Crystal; Case; Method; Remark; Result
slab model of the orthorhombic Pca21 ZrO2 (011) surface (free-standing, 4 cation layers); c-axis polarization, per 38 Å² cell: 1 extra F⁻ on the positive side, 1 F in place of O on the negative side; HSE06 on r2SCAN+rVV10 geometries; "this method missed its lab check; the k-mesh can miss a band edge"; "ionisation energy I from bulk Ev at the surface with positive bound charge 9.25 eV; ionisation energy from the bulk band edge (polarisation's negative face) 7.33 eV"
wurtzite AlN containing 4.17 at.% scandium relative to total cations; cell and ions relaxed to zero stress, single Al46Sc2N48 SQS cell; r2SCAN+rVV10; -; "crystal density 3.295 g/cc; effective frequency of polar phonons polarized perpendicular to c 670 cm-1; effective polar optical phonon frequency parallel to the c axis 607 cm-1"
an extra Bi atom in organosilicate glass (SiCOH) with CH2 as a quarter of its bridges; charge 0, mean over cells; r2SCAN+rVV10 on r2SCAN geometries; "not checked against measurements; the glass is a bond-switching model; charge or spin leaves the guest in some cells; a saddle is unconfirmed"; Em for migration 10 Å away from the lowest-energy site 1.68 eV
slab model of the orthorhombic Pca21 HfO2 (001) surface (free-standing, 6 cation layers); polar axis along c, 1 × (O → 2 F) per face per 26 Å² cell, face polarity as cut; one-shot HSE06 on r2SCAN+rVV10 orbitals and geometries; "not checked against measurements; the film left that phase as it relaxed, and what it became depends on the search; the k-mesh can miss a band edge"; "ionization potential of the positively poled surface 8.53 eV; ionization energy of the negative polar surface 8.67 eV; EA (positive polar face) 2.91 eV; EA of the negatively polarized surface 3.05 eV; calculated Eg (counting any surface states) 5.6 eV"